Computed values

compound & case & theory & remark & smallest-magnitude principal value of the ⁷⁵As hyperfine tensor [MHz] & arsenic-75 hyperfine tensor eigenvalue with the middle absolute value [MHz] & largest-magnitude principal value of the ⁷⁵As hyperfine tensor [MHz] \\
\hline
GaAs & Ta dopant on a Ga site, charge +1, spin 1/2, about D2d symmetry, nucleus: As with 4 Ga at 2.45 to 2.46 Å, 4.73 Å from the atom with the most spin, mean of 4 alike & HSE06 & the isotropic part lacks core polarization; in a test radical the isotropic part was over 25% off the all-electron value & 1.91 & -2.00 & -2.72 \\